Calculated properties

## tetragonal MgNi2Be2 (I4/mmm, #139)
r2SCAN meta-GGA results
ΔE_f: -0.1 eV per atom